Computed values

* non-crystalline InGaZnO4, H atom (neighbours Zn at 1.66 Å (which has 3 O), Zn at 1.73 Å (3 O); nearest O at 2.49 and 2.51 Å) at interstitial H (charge -1; as H on metal; nearest metals Zn at 1.7 Å, Zn at 1.7 Å, Ga at 2.2 Å, In at 2.8 Å and In at 3.0 Å): HSE06 on r2SCAN geometries (remark: such values missed their lab check, which had only other elements; a learned potential made the glass; usually not the lowest form at this charge) quadrupole coupling C_Q of ²H 0.056 MHz, field-gradient asymmetry η 0.26